amorphous InGaZnO4 of low density (5.24 g/cm³), O atom (bonded to 2 In and 1 Ga; 3.19 Å from the defect) at interstitial H (charge +1; as a hydroxyl; nearest metals Ga at 2.5 Å, Zn at 2.5 Å, Zn at 2.9 Å, In at 3.1 Å and In at 3.4 Å) / r2SCAN meta-GGA (remark: not checked against measurements; a learned potential made the glass; without the cell's charged background, about 0.2 eV higher per unit of positive charge; with the core hole its sign may differ) / initial-state O 1s core-level binding energy shift relative to the O average in the defect-free film: -0.55 eV / initial-state O 1s core-level binding energy shift relative to the same atom in the defect-free structure: 0.14 eV